Simulation summary

* YAlHfN2 (space group C2/m, no. 12): rVV10 (remark: doubtful: two programs disagree under rVV10) ΔH_mix relative to Al2HfN2 (R-3m) and Y2HfN2 (R-3m) -43.07 meV/atom